First-principles data

Q: What does DFT (r2SCAN) give for BaPdZn2Si (I4mm) (+3% shear strain between [110] and [001])?
A: The theoretical band gap Eg is 0.0 eV.

Q: What does DFT (PBEsol) give for cubic HfPt₃B (No. 221) (on the lattice of HfRh3B) (remark: without LO-TO splitting)?
A: The highest phonon wavenumber at q = 0 (without LO–TO splitting) is 637 1/cm.

Q: What does DFT (r2SCAN) give for cubic Al₂LaCu (No. 216)?
A: The mass per unit volume is 5.372 g/cm^3, the mean distance to the closest neighbouring atom is 2.953 Å, the unit cell dimension a is 6.819 Å and the average Al-site bond length (8 nearest neighbors) is 2.953 Å.

Q: What does MS-PBEl give for rhombohedral Ca₂ZrPbO₆ (No. 146)?
A: The electron band mass is 0.69 mₑ.

Task: estimate the HSE06+BSE result for monoclinic SrY₂F₈ (No. 12) (-0.5% uniaxial strain along [001]).
Answer: binding energy Eb of the lowest-energy direct exciton 1.693 eV, excitation energy of the lowest-lying bright excitonic state 7.794 eV and index of refraction n at a wavelength of 589 nm accounting for electron-hole attraction 1.635

Q: What does MS-B86bl give for CuAu-ordered copper indium telluride (remark: doubtful: it includes the strain energy of another functional's geometry)?
A: The ΔHf is -0.3 eV per atom.
Measurements on CuInTe2 (I-42d) find a formation enthalpy of -107.1 kJ/mol, or -0.2775 eV/atom.

Q: What does r2SCAN+SOC give for tetragonal PbGeTe₄ (No. 97)?
A: The DOS within ~0.4 eV of EF is 0.205 states/eV per atom.

Task: estimate the rev-vdW-DF2 result for rhombohedral AlSiTe (No. 166) (+3% shear strain between [1-100] and [0001]).
Answer: lowest optical phonon frequency at Γ (imaginary shown as negative) 42.49 1/cm, lattice thermal conductivity at 300 K, averaged over x, y and z 17.50 W/(m·K), κ_lat ⊥ c at 300 K 24.93 W/(m·K), lattice thermal conductivity parallel to c (300 K) 2.646 W/(m·K) and directionally averaged lattice thermal conductivity at 300 K without isotope scattering 19.41 W/(m·K)

Task: estimate the PET-MAD-S 1.6 (machine-learned potential) result for tetragonal Cs₂Mg₂PSb (No. 99) (remark: without LO-TO splitting).
Answer: highest phonon wavenumber at q = 0 (without LO–TO splitting) 291 1/cm

Task: estimate the DFT (PBEsol) result for monoclinic Cs₂HfCl₄Br₂ (No. 12) (+2% biaxial strain in the (100) plane) (remark: without LO-TO splitting).
Answer: highest phonon wavenumber at q = 0 (without LO–TO splitting) 302 1/cm

Task: estimate the PBEsol+D3 result for tetragonal SrMgSb (No. 139).
Answer: average volume per atom 28 Å3/atom

Q: What does DFT (r2SCAN) give for trigonal In₃Ga₃As₄Sb₂ (No. 156) (remark: without LO-TO splitting)?
A: The highest phonon wavenumber at q = 0 (without LO–TO splitting) is 257 1/cm.

Task: estimate the MACE-MPA-0 (machine-learned potential) result for rock-salt cadmium sulphide (+0.5% biaxial strain in the (110) plane).
Answer: E(ε) − E(0) 0.375 meV atom⁻¹ and mean in-plane stress (negative in compression) 0.575 GPa

Q: What does PET-MAD-S 1.6 (machine-learned potential) give for monoclinic BaSrBeAs₂ (No. 8)?
A: The average volume per atom is 29 Å3/atom.

Q: What does hybrid DFT (HSE06) give for monoclinic Si₂S₃O (No. 5)?
A: The theoretical band gap Eg is 4.5 eV.

Q: What does DFT (PBEsol) give for ScAl5N6 (P31m)?
A: The Voigt–Reuss–Hill shear modulus is 95.79 GPa, the polycrystalline Young's modulus (Hill) is 245.9 GPa, the stiffness matrix element C11 is 331.7 GPa, the stiffness matrix element C12 is 145.1 GPa and the stiffness matrix element C13 is 121.5 GPa.

Q: What does BEEF-vdW give for orthorhombic YAuSSe (No. 35)?
A: The electron band mass is 0.21 mₑ.

Task: estimate the PET-OMat-S (machine-learned potential) result for trigonal Ta₃ZrW₂C₃ (No. 156).
Answer: average volume per atom 14 Å3/atom

Task: estimate the DFT (PBEsol) result for orthorhombic InAl₃Sb₄ (No. 25).
Answer: theoretical band gap Eg 0.9 eV

Q: What does DFT (PBEsol) give for cubic Ni₃PdIn₈ (No. 221)?
A: The ΔHf is -0.2 eV per atom.

Task: estimate the PET-OMat-S (machine-learned potential) result for hexagonal NaCdP (No. 194).
Answer: lowest optical phonon frequency at Γ (imaginary shown as negative) -65.55 1/cm

Q: What does GW (G0W0@r2SCAN) give for orthorhombic Cd₂Pb₃S₃Se₂ (No. 44)?
A: The theoretical Eg^dir is 1.489 eV.

Q: What does DFT-LDA give for monoclinic Rb₅AgC₂O₆F₂ (No. 6) (remark: doubtful)?
A: The hole effective mass (harmonic mean over directions) is 6.022 mₑ.

Q: What does DFT (r2SCAN) give for rhombohedral BaSrHf₂O₆ (No. 146) (+0.75% shear strain between [0001] and [11-20])?
A: The E(ε) − E(0) is 0.119 meV atom⁻¹ and the stress in shear is 0.328 GPa.

Q: What does DFT-LDA give for Cu2CoHfSe4 (I-42m)?
A: The theoretical band gap Eg is 0.0 eV.

Task: estimate the r2SCAN+rVV10 result for ZrMoNi2Ge4 (P4mm).
Answer: theoretical band gap Eg 0.0 eV

Task: estimate the r2SCAN+D3(BJ) result for SnGeAs2Se2 (Pnna).
Answer: mass per unit volume 4.988 g/cm^3, mean distance to the closest neighbouring atom 2.423 Å, unit cell dimension a 5.126 Å, b-axis lattice constant 10.78 Å, lattice constant c 12.03 Å and mean Ge–neighbor distance (4 nearest neighbors) 2.422 Å

Task: estimate the DFT (PBEsol) result for tetragonal Y₃Ir₂Cu (No. 123).
Answer: ΔHf -0.6 eV per atom

Task: estimate the DFT (r2SCAN) result for RaPbWO6 (P312).
Answer: ΔHf -2.1 eV per atom

Q: What does optPBE-vdW give for rhombohedral HgPb₃Se₃Te (No. 160) (remark: without LO-TO splitting)?
A: The highest phonon wavenumber at q = 0 (without LO–TO splitting) is 153 1/cm.

Q: What does HLE16 give for orthorhombic SrYAgSe₃ (No. 63)?
A: The hole effective mass (harmonic mean over directions) is 0.660 mₑ.

Task: estimate the r2SCAN+SOC result for tetragonal FeCoNi₂ (No. 123) (-1% biaxial strain in the (001) plane).
Answer: total magnetic moment per atom 1.5 Bohr magnetons per atom